Simulation summary

formula; space group; case; method; remark; result
Mg2CoBr6; P-31m; sheet, 2 layers; BEEF-vdW; -; electron affinity 6.0 eV
hexagonal YbCuSb; P6_3/mmc, hexagonal; Ag incorporated on the Cu sublattice, 1 in 8; BEEF-vdW; doubtful: it includes the strain energy of another functional's geometry; substitution energy 0.2 eV
tetragonal Nb2Fe; I4/mcm, tetragonal; -; PBEsol+SOC; -; D(E) averaged from about 0.2 eV below to about 0.2 eV above EF 1.073 states/eV per atom
rhombohedral Pt6Zn8Al; R-3, rhombohedral; neutral H interstitial, 30-atom cell, from the pure elements; r²SCAN; -; defect formation enthalpy ΔHf 0.2 eV
CaCu2Al; -; (11-20) film, about 10 Å thick, with Si for the outermost Al; HSEsol; -; D(E) averaged from about 0.2 eV below to about 0.2 eV above EF 0.309 states/eV per atom
orthorhombic Sr2Pt4Zn3Ga; C222, orthorhombic; Al incorporated on the Zn sublattice (4-fold site), 1 in 9; r²SCAN; -; D(E) averaged from about 0.4 eV below to about 0.4 eV above EF 0.336 states/eV per atom
trigonal antimony(III) telluride; P-3m1, trigonal; sheet, 2 layers; optB88-vdW; -; electron affinity 4.6 eV
tetragonal TiNb7; I4/mmm, tetragonal; (100) surface plane, 11.5 Å film; r²SCAN+SOC; -; WF 4.6 eV
monoclinic Bi2InSbSTe5; Pm, monoclinic; -; mBEEF; doubtful: it includes the strain energy of another functional's geometry; mixing enthalpy with respect to P2/m Bi2Sb2STe5 and P2/m Bi2In2STe5 -9.937 meV atom⁻¹
orthorhombic TiRu3Al2; Cmmm, orthorhombic; (010) surface plane, 12.7 Å film; HSE; -; computed band gap 0.0 eV
hexagonal NiCu15; P-6m2, hexagonal; neutral H interstitial, 48-atom cell, Cu-rich; BEEF-vdW; doubtful: it includes the strain energy of another functional's geometry; defect formation enthalpy ΔHf 0.6 eV
monoclinic Mg2AuGa2; C2/m, monoclinic; Hg incorporated on the Au sublattice, 1 in 6; TM; -; D(E) averaged from about 0.4 eV below to about 0.4 eV above EF 0.311 states/eV per atom